compound & symmetry & system & theory & bulk modulus B [GPa] \\
\hline
Li6SbAs & P-6m2 & 1 + 1 superlattice & PET-OMAD-S (machine-learned potential) & 31 \\
orthorhombic Sr$_3$ZnCuO$_5$ & Imm2, #44 & - & MACE-MPA-0 (machine-learned potential) & 99 \\
rhombohedral In$_3$Al$_2$P$_2$As$_3$ & R3m, #160 & - & B3LYP & 61 \\
TaCo2P2 & P-3m1 & - & HSE06 & 240 \\
orthorhombic Hf$_2$SnGeO$_8$ & Cmm2, #35 & - & PET-OMat-S (machine-learned potential) & 197 \\
tetragonal Na$_2$Mg$_2$AsSb & P4mm, #99 & - & optPBE-vdW & 31 \\
cubic MgPtTe & F$\bar{4}$3m, #216 & - & PBEsol & 99 \\
rhombohedral PbMgSeTe & R3m, #160 & - & PET-OMAD-S (machine-learned potential) & 49 \\
MnSi2 & Fm-3m & - & PBEsol & 140 \\
rhombohedral CaZn$_2$SO$_6$ & R$\bar{3}$, #148 & - & PBEsol & 117 \\
BaSrHgAs2 & Cmc21 & - & PET-OMat-S (machine-learned potential) & 36 \\
trigonal TlAl$_3$P$_4$ & P3m1, #156 & - & HSE06 & 81 \\
Zr3Ti3C4 & C2 & - & PET-OMAD-S (machine-learned potential) & 178 \\
tetragonal CsTl$_2$NbTe$_4$ & I$\bar{4}$2m, #121 & - & PET-OMat-S+D3(BJ) (machine-learned potential) & 16 \\
rhombohedral SbGeSi$_6$ & R3, #146 & - & PET-OMat-S (machine-learned potential) & 63 \\
tetragonal YCuIn$_5$ & P4/mmm, #123 & - & HSE06 & 60 \\